First-principles data

Task: estimate the evGW@r2SCAN result for monoclinic Ba$_2$SrZnS$_4$ [P2/m, #10].
Answer: theoretical smallest valence-to-conduction band gap at the same k-point 3.188 eV

Q: What does DFT (LDA) give for rhombohedral In$_2$PSb [R3m, #160]?
A: The elastic stiffness coefficient c$_{44}$ is 22.88 GPa, the Poisson's ratio (Hill) is 0.303, the H$_V$ (empirical estimate) is 3.796 GPa, the polycrystalline P-wave velocity is 4.041 km s⁻¹, the shear sound speed (polycrystalline) is 2.149 km s⁻¹ and the Debye temperature derived from elastic moduli is 232.3 K.

Task: estimate the vdW-DF result for rhombohedral BaSrAsBr [R3m, #160] (remark: without LO-TO splitting).
Answer: ω$_{max}$(Γ) 158 cm-1

Q: What does DFT-PBEsol give for TaFe4Pd [F-43m]?
A: The formation energy from the elements is -0.19 eV per atom.

Q: What does HSE06+BSE give for SrHfO3 [Cmcm] (+1.5% biaxial strain in the (010) plane)?
A: The n(589 nm) with excitonic effects is 2.109.

Q: What does DFT-r2SCAN give for CaMgAgAuCd [C2221] (on the lattice of CaMgAgAuZn)?
A: The ⟨d$_{NN}$⟩ is 2.770 Å and the mean Cd-site bond distance (CN = 8) is 2.826 Å.

Q: What does DFT-PBEsol give for Na2Li2ZrO4 [C2/m]?
A: The lowest zone-centre optic mode frequency (negative when imaginary) is 146.7 cm-1, the ⟨ε$_∞$⟩ is 3.312, the average lattice thermal conductivity at 300 K is 8.132 W/m-K, the isotopically pure lattice thermal conductivity κ$_{pure}$ at 300 K, averaged over x, y and z is 8.191 W/m-K and the static refractive index n(0) averaged over directions is 1.820.

Task: estimate the MACE-MPA-0 (machine-learned potential) result for rhombohedral NbCr$_2$C$_2$ [R-3m, #166].
Answer: lowest zone-centre optic mode frequency (negative when imaginary) 167.0 cm-1

Task: estimate the DFT-HSE06 result for tetragonal MgCu$_2$In [P4/mmm, #123].
Answer: bulk modulus B 79 GPa

Q: What does SevenNet-0 (machine-learned potential) give for InAlP2 [P-4m2] (at 2 GPa) (remark: without LO-TO splitting)?
A: The ω$_{max}$(Γ) is 399 cm-1.

Q: What does DFT-r2SCAN give for In2Al5N4As3 [Cm] (remark: without LO-TO splitting)?
A: The ω$_{max}$(Γ) is 704 cm-1.

Task: estimate the DFT-r2SCAN result for rhombohedral Al$_5$P$_4$Sb [R3m, #160].
Answer: lowest zone-centre optic mode frequency (negative when imaginary) 53.69 cm-1

Q: What does PET-OMat-S (machine-learned potential) give for tetragonal Al$_2$CO [I-42d, #122]?
A: The average volume per atom is 11.4 Å^3/atom.

Task: estimate the DFT-HSE06 result for Ge2Sn2S3Te [Amm2].
Answer: theoretical smallest valence-to-conduction band gap at the same k-point 1.202 eV

Q: What does MS-B86bl give for monoclinic InAlBSb$_3$ [Cm, #8] (remark: doubtful: it includes the strain energy of another functional's geometry)?
A: The formation energy from the elements is 0.15 eV per atom.

Task: estimate the DFT (LDA) result for tetragonal LaHfIr$_2$ [P4/mmm, #123].
Answer: formation energy from the elements -0.76 eV per atom